- WMoGeSi3 [P4mm]: r²SCAN V/N 13.8 Å3/atom
- Mg5Cd3S8 [P-4]: PET-MAD-S 1.6 (machine-learned potential) V/N 23.6 Å3/atom